Computed values

LiBeSb [#186] by r2SCAN → computed Eg^dir (with SOC) 1.30 eV